Simulation summary

Within r²SCAN+D3(BJ), MgHgO2 (R-3m) is found to have a computed band gap of 2.35 eV.
Within HSE06, tetragonal PbLaS$_{2}$F (P4/nmm, no. 129) (fixed BaLaS$_{2}$F cell) is found to have a computed band gap of 1.11 eV.